Calculated properties

fcc Ir(001) (Fm-3m), 9.6 Å slab | MACE-MPA-0 (machine-learned potential) | surface energy: 2.86 J/m²
α-quartz SiO2 (P3221), (0001) surface, 9.1 Å film | DFT-PBE (remark: doubtful: it includes the strain energy of another functional's geometry) | surface energy: 2.19 J/m² [observed: SiO2 (quartz, P3121): mean surface energy 0.78 J/m² (powder)]
ordered Cs₀.₅Rb₀.₅O(100) (Imm2), 8.4 Å slab | DFT-PBE (remark: doubtful: it includes the strain energy of another functional's geometry) | surface energy: 0.32 J/m²
Pb2ZrTiO6 (Amm2), (010) surface, 4.0 Å film | MACE-MPA-0+D3(BJ) (machine-learned potential) | surface energy: 1.20 J/m²
MgZn4S5 (R3m), (11-20) surface, 3.8 Å film | PBEsol+D3(BJ) (remark: doubtful: it includes the strain energy of another functional's geometry) | surface energy: 0.76 J/m²
IrPd3 (P-3m1), (10-10) surface, 7.0 Å film | PET-OMat-S (machine-learned potential) | surface energy: 1.45 J/m²
MnZnSe2 (P3m1), (11-20) surface, 6.1 Å film | PET-OMat-S (machine-learned potential) | surface energy: 0.33 J/m²
FeNiB(110) (Fmmm), 7.1 Å slab | WC (remark: doubtful: it includes the strain energy of another functional's geometry) | surface energy: 2.71 J/m²
delafossite CuRhO2 (R-3m), (10-10) surface, 3.6 Å film | DFT-PBE | surface energy: 0.99 J/m²
WMoN(110) (Imma), 7.4 Å slab | MACE-MPA-0 (machine-learned potential) | surface energy: 2.35 J/m²
HfVSi4 (Amm2), (010) surface, 8.9 Å film | vdW-DF-C09 (remark: doubtful: it includes the strain energy of another functional's geometry) | surface energy: 2.11 J/m²
ilmenite CdSnO₃(0001), 10.0 Å slab | vdW-DF-cx (remark: doubtful: it includes the strain energy of another functional's geometry) | surface energy: 0.92 J/m²